First-principles data

At the PBE level, a sheet of NbTiS4 shows a mean distance to the nearest neighbour of 2.465 Å, a height between the outermost atoms of 3.078 Å, a lattice constant a of 3.344 Å, a lattice constant b of 5.809 Å and a mean distance from the Ti site to its 6 nearest neighbours of 2.463 Å. According to PBEsol, ordered AlTa0.5Nb0.5O4 (Imm2, No. 44) (at the lattice parameters of Cr2TaNbO8) has a mean distance to the nearest neighbour of 1.916 Å and a mean distance from the Al site to its 6 nearest neighbours of 1.959 Å. At the PBE level, C2TeZn5 (P-62m, No. 189) (-3% (0001) biaxial strain, out-of-plane dimension fixed) shows a mean distance to the nearest neighbour of 2.089 Å, a shortest distance from Zn to its first shell of neighbours of 1.936 Å and a longest distance from Zn to its first shell of neighbours of 2.029 Å. At the PBEsol level, cubic SZn (+3% (001) biaxial strain, out-of-plane dimension fixed) shows a mean distance to the nearest neighbour of 2.366 Å, a shortest distance from S to its first shell of neighbours of 2.366 Å and a longest distance from S to its first shell of neighbours of 2.366 Å. At the r²SCAN+D3(BJ) level, ClHg (I4/mmm, No. 139) (biaxial ε∥ = +2%, (100) plane) (remark: doubtful) shows a mean distance to the nearest neighbour of 2.477 Å and a shortest distance from Hg to its first shell of neighbours of 2.477 Å. According to PBE, WC-type NNb (at the lattice parameters of WN) has a mean distance to the nearest neighbour of 2.205 Å and a mean distance from the Nb site to its 6 nearest neighbours of 2.205 Å. According to PBEsol, ZnSiO3 (Imm2) (+2.4% uniaxial strain along [100], other dimensions held) has a mean distance to the nearest neighbour of 1.842 Å, a shortest distance from Zn to its first shell of neighbours of 2.002 Å and a longest distance from Zn to its first shell of neighbours of 2.025 Å. At the PBE level, Co3Ni2Si10 (Immm, No. 71) (strained +2.4% in shear between [001] and [100]) shows a mean distance to the nearest neighbour of 2.315 Å, a shortest distance from Co to its first shell of neighbours of 2.308 Å and a longest distance from Co to its first shell of neighbours of 2.323 Å. According to PBEsol, AuNiSn8 (C222, No. 21) (+2.4% (100) biaxial strain, out-of-plane dimension fixed) has a mean distance to the nearest neighbour of 2.741 Å, a shortest distance from Ni to its first shell of neighbours of 2.710 Å and a longest distance from Ni to its first shell of neighbours of 2.740 Å. At the PBEsol level, Mg4Zn3O7 (R-3m) (+2.25% uniaxial strain along [0001], other dimensions held) shows a mean distance to the nearest neighbour of 2.125 Å, a shortest distance from O to its first shell of neighbours of 2.114 Å and a longest distance from O to its first shell of neighbours of 2.157 Å. According to PBE, AlC2 (P6/mmm, No. 191) (at the lattice parameters of AlB2) has a mean distance to the nearest neighbour of 1.955 Å and a mean distance from the C site to its 3 nearest neighbours of 1.737 Å. At the PBEsol level, IrSbSe (Pca21, No. 29) (at the lattice parameters of IrSbS) shows a mean distance to the nearest neighbour of 2.481 Å and a mean distance from the Se site to its 4 nearest neighbours of 2.490 Å.